Computed values

At the DFT (r2SCAN) level, VNbCa3O8 (#8) (remark: doubtful: the cell and its end members may not have kept one structure) shows a mixing energy relative to Ca3V2O8 and Ca3Nb2O8 in the C2/m structure of 12.15 meV per atom.